When the aqueous cleavage of the Si-N bond of Si(OPO(OH)2)(OH)2-NHSiH3 (a cluster model of nitride in phosphoric acid) by H2PO4⁻ (3 additional explicit water molecules, 1 M etchant, associative mechanism) is calculated with ωB97M-V/C-PCM//B3LYP-D4 (remark: this method missed its lab check; ωB97M-V's Si-N barriers are far below those from measured etch rates), the maximum Gibbs energy rise from the reactants or any minimum to a later transition state at 25 °C is 39.6 kJ/mol and the base-10 logarithm of the per-bond Eyring rate in s⁻¹ at 25 °C and an etchant concentration of 1 mol L⁻¹ is 5.9. When the aqueous SiF3-OSi(OH)3 + OH⁻ reaction (Si–O cleavage, SiO2 cluster model) (2 additional explicit water molecules, 1 M etchant, associative mechanism) is calculated with r²SCAN-D4/SMD//B3LYP-D4 (remark: this method missed its lab check), the maximum Gibbs energy rise from the reactants or any minimum to a later transition state at 25 °C is 64.4 kJ/mol and the base-10 logarithm of the per-bond Eyring rate in s⁻¹ at 25 °C and an etchant concentration of 1 mol L⁻¹ is 1.5.